First-principles data

With r2SCAN meta-GGA, we obtain for CaYGa3 [Cmcm] a ΔHf of -0.68 eV/atom.
With r2SCAN+U, we obtain for Ra2MnPuO6 [Fm-3m] a ΔHf of -2.86 eV/atom.
Calculations on NiPtSn [P21/m] with r2SCAN meta-GGA yield a ΔHf of -0.30 eV/atom.
With r2SCAN meta-GGA, we obtain for Sr2CuAl7 [P-4m2] a ΔHf of -0.25 eV/atom.
Calculations on Ni3SnTe5 [P2/m] with r2SCAN meta-GGA yield a ΔHf of -0.19 eV/atom.
Calculations on Cs2VCl6 [I4/mmm] with r2SCAN+U+rVV10 yield a ΔHf of -1.83 eV/atom.
Calculations on Sc2Mg3Al3 [P-6m2] with r2SCAN meta-GGA yield a ΔHf of -0.21 eV/atom.
With r2SCAN meta-GGA, we obtain for Ca3CoN3 [P63/m] a ΔHf of -0.85 eV/atom.
With r2SCAN meta-GGA, we obtain for V2MnAl [Immm] a ΔHf of -0.27 eV/atom.
Calculations on Zr2CrSi2 [C2/m] with r2SCAN meta-GGA yield a ΔHf of -0.73 eV/atom.
With r2SCAN+U, we obtain for Cs2UF6 [Immm] a ΔHf of -3.64 eV/atom.
Calculations on YbIn2Se4 [Cccm] with r2SCAN+rVV10 yield a ΔHf of -1.10 eV/atom.
With r2SCAN meta-GGA, we obtain for CaSc4Al5 [P4/mmm] a ΔHf of -0.41 eV/atom.
With r2SCAN+rVV10, we obtain for C16H8N6 [P21/c] a ΔHf of 0.20 eV/atom.
Calculations on ordered Zr0.5Ti1.5Pd [P4mm] with r2SCAN meta-GGA yield a ΔHf of -0.45 eV/atom.
Calculations on LiRuAs [P4/nmm] with r2SCAN meta-GGA yield a ΔHf of -0.59 eV/atom.